DFT results

When interstitial Fe in zinc-blende SiGe (F-43m) (an ordered alloy, charge 0, spin 1, about Td symmetry, nucleus: Ge with 4 Si at 2.39 to 2.42 Å and 1 Fe at 2.80 Å, 2.8 Å from the atom with the most spin, mean of 6 alike) is calculated with HSE06 (remark: the isotropic part lacks core polarization), the isotropic component of the germanium-73 hyperfine tensor is -4.75 MHz and the ⁷³Ge axial hyperfine parameter b (defined by A∥ = a + 2b) is 0.49 MHz.